G₀W₀@r2SCAN (with r2SCAN's spin-orbit coupling added) predicts that orthorhombic Bi2Se3 (space group Pnma) has a calculated least direct gap by G0W0 with spin-orbit coupling of 1.09 eV and a calculated excess of the least direct gap over the band gap by G0W0 with spin-orbit coupling of 0.00 eV.

G₀W₀@r2SCAN predicts that V₂O₅ (space group P6̄2m, No. 189) has a calculated least direct gap by G0W0 with spin-orbit coupling of 1.61 eV and a calculated excess of the least direct gap over the band gap by G0W0 with spin-orbit coupling of 0.55 eV.

G₀W₀@r2SCAN (with r2SCAN's spin-orbit coupling added) gives ullmannite-type IrSbSe a calculated least direct gap by G0W0 with spin-orbit coupling of 1.89 eV and a calculated excess of the least direct gap over the band gap by G0W0 with spin-orbit coupling of 0.25 eV.

G₀W₀@r2SCAN (with r2SCAN's spin-orbit coupling added) gives PbF₂ (space group I4/mmm, No. 139) a calculated least direct gap by G0W0 with spin-orbit coupling of 4.98 eV and a calculated excess of the least direct gap over the band gap by G0W0 with spin-orbit coupling of 0.00 eV.

G₀W₀@r2SCAN (with r2SCAN's spin-orbit coupling added) gives Ga2SbAs (space group Pna21) a calculated least direct gap by G0W0 with spin-orbit coupling of 0.97 eV and a calculated excess of the least direct gap over the band gap by G0W0 with spin-orbit coupling of 0.00 eV.

G₀W₀@r2SCAN (with r2SCAN's spin-orbit coupling added) gives LaAsS (space group Pnma, No. 62) a calculated least direct gap by G0W0 with spin-orbit coupling of 0.73 eV and a calculated excess of the least direct gap over the band gap by G0W0 with spin-orbit coupling of 0.04 eV.

G₀W₀@r2SCAN (with r2SCAN's spin-orbit coupling added) gives BiO2 (space group C2/c) a calculated least direct gap by G0W0 with spin-orbit coupling of 2.60 eV and a calculated excess of the least direct gap over the band gap by G0W0 with spin-orbit coupling of 0.11 eV.

G₀W₀@r2SCAN (with r2SCAN's spin-orbit coupling added) predicts that LuRhO₃ perovskite has a calculated least direct gap by G0W0 with spin-orbit coupling of 2.31 eV and a calculated excess of the least direct gap over the band gap by G0W0 with spin-orbit coupling of 0.00 eV.

G₀W₀@r2SCAN (with r2SCAN's spin-orbit coupling added) gives ZnTe2O3F4 (space group Pmn21) a calculated least direct gap by G0W0 with spin-orbit coupling of 5.89 eV and a calculated excess of the least direct gap over the band gap by G0W0 with spin-orbit coupling of 0.00 eV.

G₀W₀@r2SCAN (with r2SCAN's spin-orbit coupling added) predicts that IrSbTe (space group P2₁3, No. 198) has a calculated least direct gap by G0W0 with spin-orbit coupling of 1.47 eV and a calculated excess of the least direct gap over the band gap by G0W0 with spin-orbit coupling of 0.41 eV.

G₀W₀@r2SCAN (with r2SCAN's spin-orbit coupling added) gives monoclinic InSe a calculated least direct gap by G0W0 with spin-orbit coupling of 2.04 eV and a calculated excess of the least direct gap over the band gap by G0W0 with spin-orbit coupling of 0.33 eV.

G₀W₀@r2SCAN predicts that LiBO₂ (space group Cc, No. 9) has a calculated least direct gap by G0W0 with spin-orbit coupling of 12.05 eV and a calculated excess of the least direct gap over the band gap by G0W0 with spin-orbit coupling of 0.28 eV.

G₀W₀@r2SCAN (with r2SCAN's spin-orbit coupling added) predicts that SbTeI (space group C2/m, No. 12) has a calculated least direct gap by G0W0 with spin-orbit coupling of 1.61 eV and a calculated excess of the least direct gap over the band gap by G0W0 with spin-orbit coupling of 0.32 eV.

G₀W₀@r2SCAN (with r2SCAN's spin-orbit coupling added) predicts that SbCl₄F (space group I4/m, No. 87) has a calculated least direct gap by G0W0 with spin-orbit coupling of 4.21 eV and a calculated excess of the least direct gap over the band gap by G0W0 with spin-orbit coupling of 0.20 eV.

G₀W₀@r2SCAN (with r2SCAN's spin-orbit coupling added) predicts that Tl₂SnS₃ (space group Pnma, No. 62) has a calculated least direct gap by G0W0 with spin-orbit coupling of 1.78 eV and a calculated excess of the least direct gap over the band gap by G0W0 with spin-orbit coupling of 0.00 eV.

G₀W₀@r2SCAN (with r2SCAN's spin-orbit coupling added) gives As₂Te₃ (space group Cmc2₁, No. 36) a calculated least direct gap by G0W0 with spin-orbit coupling of 1.84 eV and a calculated excess of the least direct gap over the band gap by G0W0 with spin-orbit coupling of 0.47 eV.